DFT results

## NaH₆PO₆ (P2₁2₁2₁, #19), at a pressure of 5 GPa
DFT-HSE06 results
theoretical bandgap: 7.82 eV

## Nb6FeRh (Pm-3)
DFT-PBEsol results
Poisson's ratio (Voigt–Reuss–Hill average): 0.322
longitudinal wave speed cL in a polycrystal: 6.029 km s⁻¹
polycrystalline transverse sound velocity: 3.089 km s⁻¹
Debye temperature ΘD from the average sound velocity: 407.1 K

## Pd₂IrGe₄ (P1̄, #2)
DFT-r2SCAN results
formation energy: -0.29 eV per atom

## SnZnCdO₄ (Pmma, #51)
HSE06@PBE results
theoretical direct band gap: 2.112 eV